Simulation summary

With r2SCAN meta-GGA, we obtain for a dilute Mn dopant in bcc chromium (remark: it replaces Cr) a heat of solution with respect to the pure elemental solute of 0.23 eV, a solution energy at the solubility limit of 0.23 eV, a misfit volume ΔV of 0.2 Å³ per solute atom and a magnetic moment m of the solute of 3.3 μ_B.
With r2SCAN meta-GGA, we obtain for the (10-1) surface of TaNb2C3 (C2/m) (ending in TaNb2C3 over TaNb2C3) a surface formation energy of 1.6 J/m^2.
With r2SCAN with HSE06 band edges, we obtain for a V_O center in hexagonal Sc2O2S (scandium oxysulfide) (No. 194) (remark: further charges may be stable) a trap level E_t − E_v (2+/+) of 1.52 eV, a trap depth E_c − E_t (2+/+) of 1.66 eV, a trap level E_t − E_v (+/0) of 2.08 eV and a trap depth E_c − E_t (+/0) of 1.11 eV.
Calculations on a V_Zr center in orthorhombic Zr3N4 (zirconium(IV) nitride) (No. 62) (equilibrated with the material's decomposition phases, lattice site 4c (0.23, 0.25, 0.85)) with r2SCAN with HSE06 band edges yield a defect formation energy with E_F halfway between the VBM and CBM of 4.94 eV.